{"formula": "hexagonal CsVF3", "sg": "P63/mmc, No. 194", "case": "element: V", "xc": "PBEsol+U+V", "average linear-response Hubbard U [eV]": 5.73, "average metal–ligand intersite Hubbard V from linear response [eV]": 1.05, "PBEsol+U+V d-orbital weight at the VBM [%]": 83}
{"formula": "V3Be", "sg": "Pm-3n", "xc": "PBE", "net magnetization [μ_B/atom]": 0.00}
{"formula": "orthorhombic HfCo2P2", "sg": "Pnma, No. 62", "xc": "r²SCAN", "crystallographic density Dx [g cm⁻³]": 9.38, "cohesive energy (E_coh) [eV per atom]": 5.32, "density of states at the Fermi level [per eV per atom]": 0.43}
{"formula": "monoclinic TaBr2F2", "sg": "P21/c, No. 14", "xc": "r2SCAN+rVV10", "crystallographic density Dx [g cm⁻³]": 5.64, "cohesive energy (E_coh) [eV per atom]": 4.68}
{"formula": "monoclinic Ag2VO2(PO4)", "sg": "C2/m, No. 12", "xc": "PBE", "crystallographic density Dx [g cm⁻³]": 5.02, "energy above the convex hull of competing phases [meV/atom]": 9, "cohesive energy (E_coh) [eV per atom]": 4.88}
{"formula": "orthorhombic NbO2Br", "sg": "Ama2, No. 40", "xc": "r2SCAN+rVV10", "net magnetization [μ_B/atom]": 0.00}
{"formula": "cubic Zr6Fe14Co8Zn", "sg": "Fm-3m, No. 225", "case": "double counting: fixed, kelvin: 600", "xc": "PBEsol+DMFT at 600 K with a fixed double counting", "magnetic-ion contribution to the states at the poorer edge of the DMFT gap (0 if there is no gap or a wide band sets it) [%]": 0.0}
{"formula": "monoclinic RbFe2Cl7", "sg": "P21, No. 4", "xc": "PBE", "atomic volume [Å³ per atom]": 37.0}